{"compound": "trigonal Ta2N", "space_group": "P-31m, #162", "system": "H(i) migration, over-barrier hopping only, D_min direction [001]", "method": "RPBE + harmonic transition-state theory on rescaled r2SCAN geometries and vibrations", "remark": "not checked against measurements; reaching this path from the most stable site may cost more", "log10 of the diffusion coefficient in m²/s at 100 °C": -18.1, "log10 of the diffusion coefficient in m²/s at 400 °C": -12.7, "log10 of the diffusion coefficient in m²/s at 800 °C": -10.3, "diffusion E_a (local Arrhenius slope, 400 °C) [eV]": 0.88, "base-10 logarithm of the Arrhenius prefactor for diffusion in m²/s at 400 °C": -6.2}
{"compound": "Ir", "space_group": "Fm-3m", "system": "Br migration by the interstitial mechanism", "method": "r2SCAN+rVV10 + harmonic transition-state theory on rescaled r2SCAN geometries and vibrations", "remark": "not checked against measurements; the small cell strains the interstitial, raising its energy; the small cell strains the saddle, raising its energy; most of the impurity would be trapped at vacancies, so a measured diffusivity would be lower", "log10 of the diffusion coefficient in m²/s at 100 °C": -24.4, "log10 of the diffusion coefficient in m²/s at 400 °C": -16.1, "log10 of the diffusion coefficient in m²/s at 800 °C": -12.3, "diffusion E_a (local Arrhenius slope, 400 °C) [eV]": 1.37, "base-10 logarithm of the Arrhenius prefactor for diffusion in m²/s at 400 °C": -5.9}